PBE0 gives Sc8InGaAl2N12 in P-1 (remark: doubtful: it includes the strain energy of another functional's geometry) an energy of mixing ΔE_mix (reference states: Sc4InAlN6 and Sc4GaAlN6, both in space group C2/m) of 5.307 meV per atom.